Calculated properties

With r2SCAN ΔSCF on HSE06 geometries, we obtain for an O atom (bonded to 1 H at 0.97 Å, 2 In at 2.13 to 2.18 Å and 1 Hf at 2.49 Å; bonded to the added H; 0.7 Å into the amorphous In2O3 from the interface) at an O vacancy with added 2 H (charge +4; 2.1 Å into the amorphous In2O3 from the interface) in a stack of amorphous In2O3 with an amorphous HfO2 overlayer (remark: atoms' shifts narrowly missed their lab check; one small model of the interface; the passivant doesn't stay bonded at the defect) an O 1s core-electron binding energy shift (ΔCEBE), zeroed at the interior average of the amorphous In2O3 film without the defect of 2.77 eV.